Within DFT-PBE, the rhombohedral In₂PSb(11-20) surface (R3m) (8.9 Å film) is found to have a conduction band minimum below the vacuum level of 4.00 eV.
An ultrathin sheet of SnGeSb₄Se₈ was studied in DFT-PBEsol (remark: doubtful), where its conduction band minimum below the vacuum level equals 5.42 eV.
the orthorhombic perovskite sodium magnesium fluoride(0 0 1) surface (8.0 Å film) was studied in DFT-PBEsol, where its conduction band minimum below the vacuum level equals 2.16 eV.
The (11-20) surface of Hg4ZnSeTe4 (R3m) (6.7 Å film) was studied in DFT (LDA), where its conduction band minimum below the vacuum level equals 4.23 eV.
The (0 0 1) surface plane of halite (sodium chloride) (8.4 Å film) was studied in DFT-PBE, where its conduction band minimum below the vacuum level equals 1.63 eV. When NaCl (rock salt, Fm-3m) is measured, the electron affinity is 0.5 eV (single crystal, from lowering of Na work function at Na colloids in NaCl, photoconductivity versus photoemission threshold).
Within RPBE, an ultrathin sheet of In₂Ga₄Se₃S₃ (remark: doubtful) is found to have a conduction band minimum below the vacuum level of 4.24 eV.
Within PBE+D3, the monoclinic Hg₃S₂Se(0 1 0) surface (Cm) (19.0 Å film) is found to have a conduction band minimum below the vacuum level of 5.28 eV.
Within TPSS, the rhombohedral Al₂NP(11-20) surface (R3m) (6.9 Å film) is found to have a conduction band minimum below the vacuum level of 3.75 eV.
Within DFT-r2SCAN, the (11-20) surface plane of rhombohedral YAlO₃ (yttrium orthoaluminate) (R-3c) (10.6 Å film) is found to have a conduction band minimum below the vacuum level of 2.03 eV.
Within r2SCAN+D3(BJ), the zinc-blende boron phosphide(1 1 0) surface (F-43m) (6.4 Å film) is found to have a conduction band minimum below the vacuum level of 5.09 eV.
Within DFT-PBE, the orthorhombic Ga₄AlAs₄Sb(1 0 0) surface (Imm2) (8.3 Å film) is found to have a conduction band minimum below the vacuum level of 3.98 eV.
An ultrathin sheet of AuBr (gold(I) bromide) was studied in DFT-PBEsol, where its conduction band minimum below the vacuum level equals 3.24 eV.
An ultrathin sheet of monoclinic BiSb₃Se₂Te₄ (Cm) (2 layers) was studied in HSE06@PBE (remark: doubtful), where its conduction band minimum below the vacuum level equals 4.21 eV.
Within PBE+D3(BJ), a sheet of InGaSe2 (R3m) (3 layers) (remark: doubtful) is found to have a conduction band minimum below the vacuum level of 4.39 eV.
Within DFT-PBEsol, the monoclinic hafnium oxide(0 0 1) surface (10.4 Å film) (remark: doubtful: the cells may differ in a second way, such as a distortion that only some of them made, so their differences needn't come from the stated change) is found to have a conduction band minimum below the vacuum level of 3.31 eV. As measured, HfO2 (phase not stated) has an electron affinity of 2.7 eV.
Within DFT (LDA), the orthorhombic strontium magnesium zinc nitride Sr₄MgZnN₄(1 0 0) surface (Cmmm) (8.1 Å film) is found to have a conduction band minimum below the vacuum level of 2.56 eV.
the orthorhombic Cd₃S₂Se(0 1 0) surface (Imm2) (12.6 Å film) was studied in optB86b-vdW, where its conduction band minimum below the vacuum level equals 4.71 eV.
the tetragonal lithium silver fluoride LiAgF₂(1 1 0) surface (I-42d) (9.2 Å film) was studied in DFT-PBE, where its conduction band minimum below the vacuum level equals 4.36 eV.
Within HSE06@PBE, the trigonal Al₃P₂As(11-20) surface (P3m1) (3.9 Å film) is found to have a conduction band minimum below the vacuum level of 3.45 eV.
Within DFT-HSE06, an ultrathin sheet of HfS₂ (hafnium disulfide) is found to have a conduction band minimum below the vacuum level of 4.87 eV.
Within DFT (LDA), the rock-salt lithium chloride(0 0 1) surface (Fm-3m) (7.6 Å film) is found to have a conduction band minimum below the vacuum level of 1.33 eV.
the tetragonal TiBrCl(1 0 0) surface (P4/nmm) (6.9 Å film) was studied in DFT-PBE, where its conduction band minimum below the vacuum level equals 3.47 eV.
Within HSE06@PBE, the (001) surface of MgTa2O6 (P42/mnm) (9.2 Å film) is found to have a conduction band minimum below the vacuum level of 4.28 eV.
the cinnabar mercury telluride(10-10) surface (13.7 Å film) was studied in PBEsol+D3(BJ), where its conduction band minimum below the vacuum level equals 3.95 eV. In experiments on HgTe (F-43m), the electron affinity is 5.5 eV.